Within DFT-PBE, Sn2Co3S2 (R-3m) (nonmagnetic calculation) is found to have a mean density of states in a window of roughly ±0.4 eV centred on EF of 0.572 states/eV per atom. Within LDA (VWN), Ti3HfSi8 (Imm2) is found to have a mean density of states in a window of roughly ±0.4 eV centred on EF of 0.293 states/eV per atom. Within DFT-PBEsol, Mo3TaSeTe7 (P3m1) (remark: doubtful) is found to have a mean density of states in a window of roughly ±0.4 eV centred on EF of 0.281 states/eV per atom. Within DFT-PBEsol, Ni2CoFe (Pmm2) (biaxially strained by +0.8% in the (010) plane) is found to have a mean density of states in a window of roughly ±0.4 eV centred on EF of 0.850 states/eV per atom, a spin polarization near the Fermi level of -48.80 %, a maximum atom-resolved spin moment of 2.760 Bohr magnetons and an avg. in-plane stress (+ = tension) of 2.274 GPa. Sn5CuO6 (P4mm) (at 4 GPa) was studied in r²SCAN+D3(BJ), where its mean density of states in a window of roughly ±0.4 eV centred on EF equals 0.134 states/eV per atom. TiTaNbC3 (P3m1) was studied in DFT-PBE, where its mean density of states in a window of roughly ±0.4 eV centred on EF equals 0.330 states/eV per atom. Within rev-vdW-DF2, Sn4S3Te5 (Pm) is found to have a mean density of states in a window of roughly ±0.4 eV centred on EF of 0.397 states/eV per atom. Within WC, PtSTe (P2/m) (Pm order with 67% unlike pairs) is found to have a mean density of states in a window of roughly ±0.4 eV centred on EF of 0.316 states/eV per atom.